sphalerite ZnTe, Si at the Te position, substitution level 1/16
functional: r2SCAN+D3(BJ)-ATM
remark: doubtful: the moment doesn't fit the electron count, so bands are partly filled on this k-mesh
computed width of the largest electronic gap close to E$_F$: 1.683 eV
computed HOMO-LUMO gap: 0.000 eV
observed: undoped ZnTe (F-43m): band gap = 2.26 eV (298 K)

TiPdNi$_2$Ge$_2$ (space group P4mm), Ga at the Ge position (next to 4 Ni, 4 Pd and 1 Ti), substitution level 1/8
functional: PBEsol+DMFT
largest long-lived d-shell local moment in the paramagnetic state: 0.339 μ_B
maximum instantaneous local moment of a d shell: 1.652 μ_B

OsGe (space group P2$_1$3)
functional: HSE06
optical absorption threshold at 10 per micron: 1.778 eV
reflectivity R(λ = 589 nm): 44.09 %
refractive index at 589 nm: 4.846
extinction coefficient κ (λ = 589 nm): 0.704
refractive index at 193 nm: 3.409
extinction coefficient κ (λ = 193 nm): 2.037

ScTi5N6 (space group C2/m), neutral N vacancy (site 2 of 2), 36-atom cell
functional: LDA
density of states within about 0.4 eV of the Fermi energy: 0.389 states/eV per atom